formula; symmetry; case; functional; remark; result
SiO2(101) (α-cristobalite, 4.9 single silanols/nm²); -; "band of the wag of SiH2 bonded to I and O (mixed with the bend of OH bonded to Si; one mode per cell) at the reacting site after the step O-H* + SiH2I2 → O-SiH2I* + HI, slab model with a cell area of 1.6 nm²"; r2SCAN+rVV10; the product may have lower forms; share of the named motion in the band 55 %
SiCl/Mo(321); -; periodic surface cell of 1.11 square nanometres; r2SCAN+rVV10//rev-vdW-DF2; at best metastable in rev-vdW-DF2; "mean formation energy per adsorbate (0.9 per nm², against SiH4(g), HCl(g) and H2(g)) -2.99 eV; mean formation energy per adsorbate (2.7 per nm², against SiH4(g), HCl(g) and H2(g)) -2.97 eV; mean formation energy per adsorbate (3.6 per nm², against SiH4(g), HCl(g) and H2(g)) -2.90 eV; mean formation energy per adsorbate (5.4 per nm², against SiH4(g), HCl(g) and H2(g)) -2.83 eV; mean formation energy per adsorbate (10.8 per nm², against SiH4(g), HCl(g) and H2(g)) -2.08 eV"
diamond cubic Si; Fd-3m; Hf on Si's site, neutral, Hf relaxed off the site, 1e20 defects/cm³; PBEsol (partly with r2SCAN force constants) + T-matrix and Boltzmann transport; "the same calculation in r2SCAN missed its lab check; from a small supercell, whose images affect the defect strongly"; "lattice thermal conductivity at 300 K (free paths limited by boundaries to 20 nm) 9.75 W/(m K); lattice thermal conductivity at 300 K (free paths limited by boundaries to 100 nm) 15.3 W/(m K); lattice thermal conductivity at 300 K (free paths limited by boundaries to 1000 nm) 19.9 W/(m K)"
interstitial O in amorphous In-Ga-Zn oxide (In:Ga:Zn = 1:2:1); -; at a site where it rests at charge 0 as a peroxide ion, with O bonded to Zn at 2.03 Å, In at 2.17 Å, and O bonded to In at 2.18 Å, In at 2.25 Å, In at 2.52 Å; HISS; "a learned potential made the glass; not checked against measurements, and a related check on crystals missed; a single hole may be bound too weakly; one site in one model"; effective correlation energy U -0.22 eV
decomposition of surface-bound CH3NCH2 to CH3NCH* and H* on Ru/Si-terminated CsCl-type RuSi (110); -; -; RPBE//rev-vdW-DF2; not checked against measurements; reaction energy (each species adsorbed separately) 0.00 eV
gas-phase dissociation TeH(SiMe3) → Te(SiMe3) + H; -; -; CCSD(T)//ωB97X-D3(BJ); not checked against measurements; bond dissociation energy at 0 K 2.74 eV
sublimation 1/2 Ga2(tBu)4(C2H4N)2(s) → GaC10H22N(g) (C2H4N has SMILES [CH-]=NC); -; molecular crystal in the P21/c structure, primitive cell of 2 formula units; PBE0-D4//rev-vdW-DF2; the same calculation in rev-vdW-DF2 missed its lab check on differences between like compounds; "static sublimation energy (no vibrations) 182.3 kJ/mol; sublimation enthalpy at 298 K (estimated as the static energy minus 2RT) 177.3 kJ/mol"
a-InGaO (In:Ga = 1:1); -; In atom (bonded to 5 O at 2.09 to 2.26 Å), pristine structure from quench run 3; LAK on r2SCAN geometries; "such values missed their lab check, which had only other elements; a learned potential made the glass; the sign means little, as η is near 1"; quadrupole coupling C_Q of ¹¹⁵In 206 MHz
SiC; P63mc, hexagonal; Si-site V at the Si-core 90° partial (Shockley type, basal plane), 4H polytype, Burgers vector 1/3⟨1-100⟩, line along ⟨11-20⟩, glide plane (0001), core structure: glide set, with the double-period reconstruction, one defect per 12.3 Å of line; HSE06 on r2SCAN geometries; the same calculation in r2SCAN missed its lab check in Si; "binding energy to the dislocation (positive if they attract, Fermi level 0.6 eV above the valence band) 0.97 eV; binding energy to the dislocation (positive if they attract, Fermi level 2.91 eV above the valence band) 1.08 eV"
K3Au5In; Imma, orthorhombic; at the r2SCAN equilibrium geometry, lattice constants ordered a < c < b; HSE06 + Boltzmann transport with a constant mean free path; the same calculation in r2SCAN missed its lab check; "apparent carrier density from the size of the mean Hall coefficient at 295 K 0.472 ×10²² cm⁻³; Hall mobility at 295 K per nm of mean free path 3.50 cm²/(V s)"
ZrO2; Pca21, orthorhombic; W(Zr) center; r²SCAN; -; "distance from the W atom to its nearest neighbour, O (charge -4) 2.04 Å; displacement of the W atom from the lattice site (charge -4) 0.84 Å"
5-layer stack of H-MoTe2 in AbA BcB CaC AbA BcB stacking; -; sites labeled bottom to top, uppercase for anions and lowercase for cations; rev-vdW-DF2; not checked against measurements; "valence band maximum relative to the vacuum above -5.063 eV; conduction band minimum relative to the vacuum above -4.311 eV"
gas-phase electron-impact dissociative ionization e + AlH3(OH2) → AlH2(OH2)⁺ + H + 2e; -; -; PBE0-D3(BJ)//ωB97X-D3(BJ); not checked against measurements; thermochemical threshold energy at 0 K 9.22 eV
InGaZnO4 quenched into the amorphous state at 270 K ps⁻¹; -; 24 In atoms, pristine structure from quench run 6; r²SCAN; "not checked against measurements; a learned potential made the glass"; "standard deviation over atoms of the initial-state In 1s shift 0.29 eV; lowest initial-state In 1s binding-energy shift (relative to their mean) -0.66 eV; highest initial-state In 1s binding-energy shift (relative to their mean) 0.57 eV"
amorphous In-Ga-Zn oxide (In:Ga:Zn = 2:1:1); -; "O atom (bonded to 3 In and 1 Zn; 2.99 Å from the defect) at interstitial H (charge -1; as H on metal; nearest metals Ga at 1.8 Å, In at 2.1 Å, Zn at 2.6 Å, Zn at 2.7 Å and In at 3.0 Å)"; r²SCAN; "such values missed their lab check; a learned potential made the glass; usually not the lowest form at this charge"; "quadrupole coupling C_Q of ¹⁷O -1.89 MHz; field-gradient asymmetry η 0.43"
gaseous MoSCl3⁻; -; triplet, anion of: trichlorosulfidomolybdenum; ωB97M-V//ωB97X-D3(BJ); the singlet is spin-contaminated, so the true gap is probably about twice this; electronic energy of the singlet relative to the triplet 0.31 eV
5-atom cobalt nucleus on the clean ZrN(100) surface; -; lowest in energy among the flat-lying isomers; r2SCAN+rVV10; the flat form isn't level; "shortest Co-Co distance within the cluster 2.24 Å; shortest distance to a surface N atom 1.89 Å; net Bader charge on the cluster -0.90 e; net Hirshfeld spin moment on the cluster 8.3 μB; adhesion energy against the free cluster frozen in this shape (positive if bound) 9.52 eV"
Si2N2O; Cmc21, orthorhombic; O(N) center, charge -2, spin 1/2, about C1 symmetry, nucleus: Si with 1 O at 1.64 Å and 3 N at 1.71 to 1.73 Å, 3.17 Å from the atom with the most spin; DD-PBE0 on HSE06 geometries; "this charge is never the stable one; the isotropic part lacks core polarization"; "isotropic ²⁹Si hyperfine coupling a -45.9 MHz; axial ²⁹Si hyperfine coupling b (A∥ = a + 2b) -2.56 MHz"
gaseous TaCl4(OiPr); -; name: tetrachloro(isopropoxo)tantalum; ωB97M-V without VV10//ωB97X-D3(BJ); not checked against measurements; mean static electronic polarizability 21.4 Å³
hydrogen interstitial defect in a-In-Ga-O, In/Ga = 2/1; -; site-averaged value; HSE06 + transition-state theory with r2SCAN prefactors; "a learned potential made the glass; not checked against measurements; only 10 of 32 sites gave a value; in r2SCAN it would probably ionise first at some sites; a larger cell would probably lower r2SCAN's barrier at most sites"; "log10 of the lowest-barrier hop's rate per second (charge -1, from H on metal to a hydroxyl, at 100 °C) -2.4; log10 of the lowest-barrier hop's rate per second (charge -1, from H on metal to a hydroxyl, at 250 °C) 2.1; log10 of the lowest-barrier hop's rate per second (charge -1, from H on metal to a hydroxyl, at 400 °C) 4.7"
clean Si0.75Ge0.25(001)-(2×1) with ain-plane = a_Si (ε = −1.0%); -; reaction C (adatom) + Si (top layer) → C (top layer) + Si (adatom) (an adatom's exchange into the top layer), 2.36 nm² simulation cell; HSE06-D3(BJ)//r2SCAN+rVV10; "not checked against measurements; one random arrangement of the alloy"; reaction energy -0.29 eV
an adatom of Ni on free-standing monolayer 1T-ZrS2; -; -; rev-vdW-DF2; not checked against measurements; binding energy of the free neutral atom to the sheet (positive if bound) 4.72 eV
SiF3CH3(a) → CH3(a) + SiF3(a) on the ruthenium (0001) surface; -; -; rev-vdW-DF2; -; "C-Si distance in the transition state (breaking bond) 2.00 Å; magnitude of the transition state's imaginary frequency (rigid slab) 150 cm-1; net Bader charge on the adsorbate in the transition state -0.26 e; zero-point correction to the forward barrier -0.06 eV"
isolated slab with 3 metal-atom layers built from bulk ferroelectric Pca21 HfO2 in the (001) orientation; -; polar c axis, bare surfaces; r2SCAN+rVV10; "not checked against measurements; it may have no barrier to the lower form; only metastable"; "mean bond length of O bound to 2 cations (at the polarization's positive face) 1.99 Å; mean Bader charge of O bound to 2 cations (at the polarization's positive face) -1.29 e; mean bond length of O bound to 4 cations (at the polarization's positive face) 2.25 Å; mean Bader charge of O bound to 4 cations (at the polarization's positive face) -1.38 e"